Computed values

Ti2GaN (space group No. 160)
functional: TM
electronic DOS in a window of about ±0.2 eV centered on the Fermi energy: 0.455 states/eV per atom
avg. Fermi velocity vF: 3.481 10⁵ m/s

Y2In2S (space group No. 166), ε_biax = +2% in the (0001) plane, all other strains zero
functional: DFT (LDA)
electronic DOS in a window of about ±0.2 eV centered on the Fermi energy: 0.659 states/eV per atom

LaCoGe3 (space group No. 107)
functional: WC
electronic DOS in a window of about ±0.2 eV centered on the Fermi energy: 0.386 states/eV per atom

TiNi2Al (space group No. 194)
functional: DFT-r2SCAN
electronic DOS in a window of about ±0.2 eV centered on the Fermi energy: 0.666 states/eV per atom

ZnPt5 (space group No. 12)
functional: DFT (LDA)
electronic DOS in a window of about ±0.2 eV centered on the Fermi energy: 1.004 states/eV per atom

MoW2N3 (space group No. 155)
functional: DFT (LDA)
electronic DOS in a window of about ±0.2 eV centered on the Fermi energy: 0.500 states/eV per atom

Pb2Fe2OS2F2 (space group No. 139), -1% biaxial strain parallel to (001)
functional: DFT-r2SCAN
remark: doubtful: the run may have ended in a false, metastable or unconverged electronic or spin state
electronic DOS in a window of about ±0.2 eV centered on the Fermi energy: 0.225 states/eV per atom
spin polarization around the Fermi energy: -99.63 %

Y2ZnPd3 (space group No. 166)
functional: DFT-HSE06
electronic DOS in a window of about ±0.2 eV centered on the Fermi energy: 0.416 states/eV per atom
G_VRH: 38.31 GPa
aggregate Young's modulus Y (VRH): 102.7 GPa
C11: 175.3 GPa
C12: 61.40 GPa
C13: 72.84 GPa